Calculations on antipolar Pbca-Hf0.5Zr0.5O2 with 6.25% of the host cations replaced by strontium and 3.12% of the oxygen sites left vacant to compensate (clamped to the polar phase's (001) plane at -2% biaxial strain, in its own lowest orientation, one quasi-random Hf15Zr15Sr2O62 cell) with GGA-PBEsol (remark: not checked against measurements) yield a smallest pseudocubic lattice constant of 4.939 Å, a middle pseudocubic lattice parameter of 5.160 Å and a longest edge of the pseudocubic cell of 5.273 Å.

With transition-state theory on RPBE with r²SCAN+rVV10's prefactor, we obtain for an isolated Ta adatom on W(100) (remark: the same calculation in r2SCAN+rVV10 missed its lab check on barriers) a jump rate per path along the easiest diffusion direction at 25 °C of 4.8e-18 s⁻¹, a jump rate per path along the easiest diffusion direction at 100 °C of 4.6e-12 s⁻¹, a jump rate per path along the easiest diffusion direction at 250 °C of 3.1e-05 s⁻¹ and a jump rate per path along the easiest diffusion direction at 400 °C of 0.18 s⁻¹.

Calculations on substitutional Pt paired with substitutional Te in c-silicon (charge +1, spin 1/2, about Cs symmetry, nucleus: Si with 4 Si at 2.34 to 2.36 Å, 5.92 Å from the atom with the most spin) with PBEsol on HSE06 geometries (remark: rough, as it's sensitive to the k-mesh; the isotropic part lacks core polarization) yield an A_iso(²⁹Si) of -5.44 MHz and a ²⁹Si anisotropic HFCC A_aniso (A∥ = A_iso + 2A_aniso) of -2.18 MHz.

With ωB97M-V/SMD//B3LYP-D4 with no outer waters, we obtain for the aqueous conversion of [Hf(C9H6NO)(OH)5]²⁻ (pentagonal bipyramidal, singlet, ligand bound by 1 phenolic O and 1 ring N) to [Hf(C9H6NO)(OH)5]²⁻ (octahedral, singlet, ligand bound by 1 phenolic O) (ligand, in any protonation state: 8-hydroxyquinolinate) (remark: not checked against measurements) a standard Gibbs free energy change at 25 °C of -1.1 kJ mol⁻¹.

Calculations on a free-standing 0.62 nm thick (110) film of CoSi (P213) (12 atomic layers, both faces Si-terminated and cut 0.58 Å above the next Co/Si layer, with 3.7 H atoms/nm² adsorbed in an ordered layer on the top face, 300 K, current along [001]) with r²SCAN (remark: not checked against measurements; magnetic here, unlike the bulk, perhaps spuriously; functionals differ widely on its moments) yield a ballistic conductance per unit width at E − E_F = -0.2 eV of 2.21 G₀/nm, a ballistic conductance per unit width at E − E_F = -0.1 eV of 1.58 G₀/nm, a ballistic conductance per unit width at E − E_F = +0.1 eV of 1.50 G₀/nm and a ballistic conductance per unit width at E − E_F = +0.2 eV of 1.98 G₀/nm.

With r²SCAN ΔSCF on r²SCAN+rVV10 geometries, we obtain for an N atom (bonded to 2 C and Hf; one of 2 alike) of intact adsorbed HfCp(NMe2)3 on hydroxylated wurtzite ZnO(0001), with 5.6 bridging OH per nm² (coverage 0.92 per nm²) (remark: its lab check passed, but had no case like this; the slab has an unscreened polarization field; partly dissociated, with a bond stretched by over 18%; the slab's own field lowers the top's lines by roughly 0.2 eV against the substrate's; a bond of the surface opens) a BE(N 1s) relative to E_vac of the surface prior to adsorption (single-line experimental calibration) of 399.89 eV.

Calculations on a Ga atom (neighbours O at 1.82, 1.83, 1.85 and 1.88 Å; nearest metal In at 3.04 Å) in amorphous In-Ga-Zn oxide (In:Ga:Zn = 4:1:1) (defect-free, quenched sample 7) with HSE06 ΔSCF on r²SCAN geometries (remark: not checked against measurements; a learned potential made the glass) yield a Ga 2p XPS binding energy shift vs. the mean over Ga atoms in the defect-free film of -0.37 eV.

Calculations on IrF6* → IrF5* + F* on Ir(211) precovered with 11.0 F/nm² (1.09 nm² cell) with rev-vdW-DF2 (remark: this method missed its lab check on clean surfaces' barriers; the barrier may be too high, as the path starts above the reactants' lowest state; the layer rearranges into a higher form than its reference, and a lower one may exist; a lower path, on which other bonds change too, may exist) yield an apparent activation energy relative to the gas-phase reactant of 0.31 eV.

Calculations on a substitutional C impurity at the Al site paired with a substitutional Ge impurity at the Al site in α-aluminum oxide (charge +1, spin 1/2, about C3 symmetry, nucleus: Al with 6 O at 1.88 to 1.96 Å, 2.75 Å from the atom with the most spin) with HSE (remark: the isotropic part lacks core polarization) yield a ²⁷Al principal hyperfine constant A_ii (smallest in magnitude) of -3.64 MHz, an aluminum-27 A-tensor principal value ranked second by magnitude of -8.38 MHz and a largest-magnitude principal component of A(²⁷Al) of -8.38 MHz.

With r²SCAN+rVV10, we obtain for the reaction Zr(HCOO)* + F* + HCOOH(g) → Zr(HCOO)2* + HF(g) at the added Zr atom (originally bonded to 6 F) on β-ZrF4(100) with one extra ZrF4 unit (1.54 nm² cell) (remark: not checked against measurements) a reaction energy of ligand uptake of -0.52 eV.

Calculations on the aqueous cleavage of the B-O bond of B(OH)F-OSi(OH)3 (a cluster model of borosilicate glass) by water (helped by H3PO4) (3 further explicit waters, etchant at 1 mol/L, a second alternative to the lowest path found, associative path) with PBE0-D3(BJ)/SMD//B3LYP-D4 (remark: this method missed its lab check) yield an effective activation Gibbs energy at 25 °C (maximum rise above the lowest preceding minimum, reactants included) of 56.1 kJ mol⁻¹.

Calculations on a Si atom (in C3H9Si; bonded to 3 C, and to N of the surface) of reacted SiMe3Cl (split into C3H9Si (on N) and Cl (on Si)) on β-Si3N4 (10-10) surface without adsorbates (coverage 0.76 per nm²) with HSE06 ΔSCF on r²SCAN+rVV10 geometries (remark: its lab check passed, but had no case like this; other products may be lower) yield a BE(Si 2p3/2) relative to E_vac of the surface prior to adsorption (single-line experimental calibration) of 106.00 eV and a Si 2p3/2 core-level shift with respect to the substrate line of -1.44 eV.

Calculations on a freestanding 1.19-nm-thick (111)-oriented thin film of gold (Au) (Fm-3m, cubic) (5 atomic layers, with 6.8 H atoms/nm² adsorbed in an ordered layer on the top face) with RPBE on rescaled r²SCAN geometries (remark: not checked against measurements) yield an adsorption energy per H atom relative to ½ H2 (negative = bound, no ZPE) of 0.30 eV.

With rev-vdW-DF2, we obtain for an ordered monolayer of the sulfonic acid C8H18O3S (R-SO3H → RSO3* + H*, R = octyl, H* on a surface anion) on bare tetragonal SrTiO3(001), TiO2-ended (3.3 molecules per nm², 1 per cell) (remark: this kind of calculation missed its lab check) a monolayer thickness (top atom of the uncoated surface to top atom of the molecules, excluding H) of 8.7 Å.

Calculations on Ge DB with Ge_2O backbonding near the GeO2/Ge(001) interface (0.9 Å into the Ge from interface 1, total charge 0, reaction: among the atoms of Ge-H + HCl, a step that breaks Ge-H and O-H and forms Ge-Cl and H-H) with HISS (remark: one path at one site in one model; a more direct path may be much lower; the products have a lower arrangement; not checked against measurements) yield a reverse barrier of 0.15 eV.

With DFT-LDA, we obtain for Mg-doped monoclinic HfO2 (P21/c) with Mg on 6.25% of cation sites and charge-compensating vacancies on 3.12% of O sites (clamped to the polar phase's (001) plane at -2% biaxial strain, in its own lowest orientation, one quasi-random Hf30Mg2O62 cell) (remark: not checked against measurements) an average low-frequency dielectric constant at constant strain of 16.0, an out-of-plane static dielectric constant (constant strain, long axis parallel to the film normal, twofold axis perpendicular to it) of 14.3, a mean optical dielectric constant of 4.87, a smallest principal value of ε_r^S (static) of 14.1, an intermediate principal component of the static permittivity tensor (clamped) of 16.8 and a largest principal static dielectric constant at fixed strain of 17.1.